Computed values

compound, system, theory, quadrupole coupling eQVzz/h of ¹¹⁵In [MHz], field-gradient asymmetry η, net spin on the atom (in its Voronoi cell) [electrons], net s spin on the atom (in its PAW sphere) [electrons], net p spin on the atom (in its PAW sphere) [electrons]
bixbyite In2O3, "Mo atom occupying an In lattice site, charge +1, spin 1, on the In site with 6 O at a mean 2.19 Å, about C2 symmetry, nucleus: In with 6 O at 2.13 to 2.26 Å, 3.38 Å from the atom with the most spin, mean of 2 alike", HSE06 hybrid DFT, 114, 0.81, 0.009, 0.008, 0.003